{"formula": "amorphous SiO2 with 4.1 OH per nm²", "case": "reaction [C2H3O2]* + Mo(cht)(CO)3 → [C2H3O2]Mo(cht)(CO)2* + CO (Mo(cht)(CO)3 = tricarbonyl(cycloheptatriene)molybdenum) at a full inhibitor layer of acetic acid (bound by AcOH + OH* → C2H3O2* + H2O; 3.4 per nm²), less one molecule per cell,, 1.45 nm² cell, gas at 10 Pa", "xc": "transition-state theory on HSE06-D3(BJ)//r²SCAN+rVV10", "remark": "not checked against measurements; an unconfirmed saddle; one patch of a glass that a learned potential made; the slab has a lower form; with estimated vibrations", "Ea(from adsorbed state, 250 °C) in the Arrhenius rate law [eV]": 1.76, "lg(k/s⁻¹) for the reaction starting from the adsorbed state, 250 °C": -3.8, "decadic logarithm of the reverse reaction rate constant, k in s⁻¹, at 250 °C": 8.7, "log10 of the reaction probability per impingement at T = 250 °C": -14.6}